Computed values

We ran r2SCAN on Ba1 F22 Sb2 Xe5 [Fmmm, no. 69] and found that its energy separation ΔE to the next valence band is 0.11 eV.
When C9H7N3 [P-1] is calculated with r2SCAN+rVV10, the energy separation ΔE to the next valence band is 0.03 eV.
We ran r2SCAN+rVV10 on Br4 Ga1 K2 Na1 [P2/m, no. 10] and found that its energy separation ΔE to the next valence band is 1.33 eV.
When Br2 Cd1 I1 Tl1 [P2_1/m, no. 11] is calculated with r2SCAN+rVV10, the energy separation ΔE to the next valence band is 0.16 eV.
When ordered Cs0.75Rb0.25H [I4/mmm, no. 139] is calculated with r2SCAN+rVV10, the energy separation ΔE to the next valence band is 0.05 eV.
When Ca4 O9 V2 [P-3c1, no. 165] is calculated with r2SCAN, the energy separation ΔE to the next valence band is 0.00 eV.
When Ca2 F6 Mg1 [P4_2/mnm, no. 136] is calculated with r2SCAN, the energy separation ΔE to the next valence band is 0.00 eV.
When Ca3 P1 Sb1 [Pmmn, no. 59] is calculated with r2SCAN+rVV10, the energy separation ΔE to the next valence band is 0.12 eV.
When H8 O8 Pd1 Sr2 [P2_1/c, no. 14] is calculated with r2SCAN, the energy separation ΔE to the next valence band is 0.00 eV.
We ran r2SCAN+rVV10 on K2 Sr1 Te4 Th1 [P2/m, no. 10] and found that its energy separation ΔE to the next valence band is 0.07 eV.
We ran r2SCAN on Al1 C1 Na2 O7 P1 [P2_1/m, no. 11] and found that its energy separation ΔE to the next valence band is 0.00 eV.
When Bi3 O6 Sc1 [P2_1/c, no. 14] is calculated with r2SCAN, the energy separation ΔE to the next valence band is 0.00 eV.
When colquiriite-type LiSrAlF6 is calculated with r2SCAN, the energy separation ΔE to the next valence band is 0.00 eV.
When Ce2 Cs2 S5 [Cmce, no. 64] is calculated with r2SCAN+rVV10, the energy separation ΔE to the next valence band is 0.00 eV.
We ran r2SCAN+rVV10 on HfMo2O8 [P-31c] and found that its energy separation ΔE to the next valence band is 0.00 eV.
We ran r2SCAN on Ca1 Nb2 O9 Sr3 [P2_1/c, no. 14] and found that its energy separation ΔE to the next valence band is 0.00 eV.